Simulation summary

## ZnSnBi2 in I-42d, +1.5% [001] uniaxial strain, lateral dimensions fixed
PBEsol results
remark: without LO-TO splitting
maximum zone-center phonon frequency (no LO-TO splitting): 167 1/cm

## TaRuP in F-43m
r2SCAN results
average volume per atom: 16.4 Å^3/atom

## VNi2Zn in P4/mmm
HSE06 results
DOS within ~0.2 eV of EF: 0.393 states/eV per atom
mean Fermi speed: 5.487 10⁵ m/s
shear modulus (VRH average): 88.17 GPa
isotropic Young's modulus in the Voigt–Reuss–Hill (VRH) scheme: 228.8 GPa
elastic stiffness c11: 351.8 GPa
elastic stiffness c12: 81.91 GPa

## Zn6S2TeSe3 in P1
LDA results
remark: doubtful: it includes the strain energy of another functional's geometry
heat of formation: -0.70 eV atom⁻¹

## HfRh2Pd in P4/mmm
PBEsol results
elastic stiffness c13: 181.4 GPa
elastic stiffness c33: 334.1 GPa
elastic stiffness c44: 149.8 GPa
free-carrier plasma energy averaged over all directions: 5.401 eV
Drude plasma frequency for light polarized in the basal plane: 5.506 eV
bare c-axis plasma frequency ωp,c: 5.186 eV

## copper(I) cyanide in P6mm
optB88-vdW results
heat of formation: 0.28 eV atom⁻¹
measured: CuCN (phase not stated): formation enthalpy = 96.2 kJ/mol, or 0.332 eV/atom (298 K)

## Mg4ZnS2Se3 in Imm2
PBEsol results
computed VBM–CBM gap: 2.43 eV

## Ba2Zn4Bi3P in C222
r2SCAN+SOC results
remark: doubtful: it includes the strain energy of another functional's geometry
heat of formation: -0.44 eV atom⁻¹

## Ra2ZrTiO6 in Fm-3m
r2SCAN results
remark: doubtful
effective mass of electrons: 0.72 m0

## FeMn2Pt in P4/mmm
PBEsol results
remark: doubtful
bulk modulus B0: 208 GPa

## Li2CdGeS2Se2 in C2
PBEsol results
frequency of the lowest Γ-point optical mode (negative values denote imaginary frequencies): 60.96 1/cm
orientationally averaged electronic relative permittivity εr,∞: 5.885
n_avg (long-wavelength limit, mean over directions): 2.426

## Cs5CuO2Te in P4/mmm
GAM results
frequency of the lowest Γ-point optical mode (negative values denote imaginary frequencies): 30.33 1/cm

## In4N2PAs in Cm
LDA results
remark: doubtful: it includes the strain energy of another functional's geometry
heat of formation: -0.06 eV atom⁻¹

## Ba3Al2WO9 in P-3m1
vdW-DF3-opt1 results
remark: doubtful
orientationally averaged effective hole mass (harmonic average): 1.307 m0

## Li2Ta2SeS3 in P3m1
optB88-vdW results
computed Eg^dir: 1.341 eV

## InGaPSb in R3m, using the InGaAsSb cell parameters
HISS results
computed VBM–CBM gap: 0.00 eV